Calculated properties

Q: What does rVV10 give for Sr4AgAs (P2/m, #10)?
A: The θD from elastic constants is 135.0 K.

Task: estimate the DFT (PBEsol) result for Nb3WSn2 (Amm2, #38).
Answer: θD from elastic constants 361.1 K